scandium silver silicide (ScAgSi) (#187) / hybrid DFT (HSE06) (remark: without LO-TO splitting) / highest-frequency Γ mode without LO–TO splitting 318 cm^-1
ZnInCd3 (Cm), on the lattice of ZnInGa3 / DFT (r2SCAN) (remark: without LO-TO splitting) / highest-frequency Γ mode without LO–TO splitting 284 cm^-1
intermetallic FeRh2In (#123) / DFT-PBEsol (remark: without LO-TO splitting) / highest-frequency Γ mode without LO–TO splitting 228 cm^-1
intermetallic NiTa7 (#123), cell parameters taken from TiTa7 / DFT-PBEsol (remark: without LO-TO splitting) / highest-frequency Γ mode without LO–TO splitting 178 cm^-1
Cu2In4SbPS4 (#21) / DFT (r2SCAN) (remark: without LO-TO splitting) / highest-frequency Γ mode without LO–TO splitting 317 cm^-1
intermetallic ZnZrNi2 (#123), cell parameters taken from MgZrNi2 / DFT (LDA) (remark: without LO-TO splitting) / highest-frequency Γ mode without LO–TO splitting 177 cm^-1
Hf2PdSi2 (Immm) / DFT-PBEsol (remark: without LO-TO splitting) / highest-frequency Γ mode without LO–TO splitting 465 cm^-1
magnesium cadmium zinc telluride (MgCdZn2Te4) (#160) / DFT-PBEsol (remark: without LO-TO splitting) / highest-frequency Γ mode without LO–TO splitting 272 cm^-1